With SOGGA, we obtain for the (010) face of orthorhombic Cu₆Zn₅Al in Cmmm (12.6 Å thick film) a work function Φ of 4.8 eV.
With HSE, we obtain for the (11-20) surface of SnGe4S2Te3 in R3m (8.1 Å film) a computed minimum vertical band gap of 1.366 eV.
Calculations on the (112̄0) face of hexagonal LiBa₂AgP₂ in P6̄m2 (4.4 Å thick film) with r²SCAN yield a computed minimum vertical band gap of 0.904 eV.
With HSE, we obtain for the (010) face of orthorhombic GaNbO₄ in Pnc2 (7.0 Å thick film) an ionization energy of 10.1 eV.
Calculations on tetragonal Ti₉Fe₂Au₁₆ in I4/mmm (near pair) with OFR2 (remark: doubtful) yield a DOS within ~0.4 eV of EF of 0.531 states/eV per atom, a spin polarization near the Fermi level of -22.66 %, a total spin magnetic moment of the cell of 1.059 μB and a maximum spin magnetic moment on a single atom of 2.197 μB.
With HISS, we obtain for monoclinic Cd₃Zn₂Se₅ in Cm an average volume per atom of 26 Å³ per atom.
Calculations on the (311) face of cubic IrSn₂ in Fm3̄m (7.7 Å thick film) with GGA-PBEsol yield a DOS within ~0.2 eV of EF of 0.756 states/eV per atom.
With vdW-DF-C09, we obtain for the (110) face of tetragonal Rh₄Co in I4/m (8.3 Å thick film) a DOS within ~0.2 eV of EF of 1.903 states/eV per atom, a spin polarization near the Fermi level of -13.75 % and a maximum spin magnetic moment on a single atom of 1.668 μB.
Calculations on the (101) face of tetragonal La₂PdO₂ in I4/mmm (11.3 Å thick film) with HSEsol (remark: doubtful: the gap is so narrow that the bands may be crossed or inverted) yield a computed E_gap of 0.0 eV.
With HSE, we obtain for the (100) surface of Rb2HgGeSe4 in I-4 (11.6 Å film) a computed minimum vertical band gap of 2.204 eV.
With SevenNet-l3i5 (machine-learned potential), we obtain for a neutral Al-on-Ga antisite (site 3 of 5) in Ga7AlSb8 in Pmm2 (32-atom cell, from the pure elements) a formation energy of -0.1 eV.
Calculations on MnCu3Al4 in P4/mmm with HISS yield a DOS within ~0.2 eV of EF of 0.191 states/eV per atom, a spin polarization near the Fermi level of -9.97 % and a maximum spin magnetic moment on a single atom of 3.604 μB.